Fe₂K₃NaO₈ (001) [C2/c], on: anion | r2SCAN | ΔE_H* (anion site) -1.09 eV
BCo₆MnNi₆ (02-21) [R-3] | r2SCAN | surface energy 2.23 J/m²